Compound; System; Functional; Principal ¹³C hyperfine coupling constant of smallest magnitude [MHz]; Principal ¹³C hyperfine coupling constant of intermediate magnitude [MHz]; ¹³C hyperfine tensor eigenvalue with the largest absolute value [MHz]; Core spin-polarisation contribution to the ¹³C Fermi contact term [MHz]
beta-SiC; Sc substitutional on Si (Sc_{Si}), 3C polytype, charge 0, spin 1/2, about C3v symmetry, nucleus: C with 4 Si at 1.88 to 1.89 Å, 2.82 Å from the atom with the most spin, mean of 3 alike; hybrid DFT (HSE06); 5.26; 5.54; 25.4; -7.15